Q: What does the study of a defect (r²SCAN, against HSE06's band edges, with one trapped carrier's self-interaction removed) give for interstitial Mg in Sc4Hf3O12 (P-1)?
A: The defect formation energy E_f (EF at midgap, most favorable chemical potentials) is -1.02 eV and the midgap interstitial formation energy E_form relative to the elemental phase is -1.29 eV.

Q: What does the study of a defect (r²SCAN, against HSE06's band edges) give for the H(i) defect in CdZnSi2P4 (I-4, #82)?
A: The defect formation energy E_f (EF at midgap, most favorable chemical potentials) is 1.52 eV.

Q: What does the study of a defect (r²SCAN+rVV10, against HSE06's band edges) give for the Li(Cd) defect in Cd4Te3Se (P-43m, #215)?
A: The defect formation energy E_f (EF at midgap, most favorable chemical potentials) is 0.42 eV.

Task: estimate the the study of a defect (r²SCAN+rVV10, against HSE06's band edges) result for Co on Al's site in AgCd2AlTe4 (I-42m).
Answer: defect formation energy E_f (EF at midgap, most favorable chemical potentials) 0.62 eV

Q: What does the study of a defect (r²SCAN, against HSE06's band edges) give for interstitial Na in Mg7Al22O40 (Cm)?
A: The defect formation energy E_f (EF at midgap, most favorable chemical potentials) is -1.27 eV and the E_f(Na_i) at EF = E_VBM + Eg/2 with μ_Na at its elemental value is -1.50 eV.

Q: What does the study of a defect (r²SCAN+rVV10, against HSE06's band edges) give for Mg on Al's site in Al4Sb3As (P-43m)?
A: The defect formation energy E_f (EF at midgap, most favorable chemical potentials) is 0.42 eV.

Q: What does the study of a defect (r²SCAN, against HSE06's band edges) give for the Ga(i) defect in gallium monoxide (Imm2, #44)?
A: The defect formation energy E_f (EF at midgap, most favorable chemical potentials) is 1.67 eV and the midgap interstitial formation energy E_form relative to the elemental phase is 1.67 eV.

Task: estimate the the study of a defect (r²SCAN+rVV10, against HSE06's band edges) result for interstitial Fe in Cu2ZnSnTe2Se2 (C2).
Answer: defect formation energy E_f (EF at midgap, most favorable chemical potentials) 1.77 eV and midgap interstitial formation energy E_form relative to the elemental phase 1.45 eV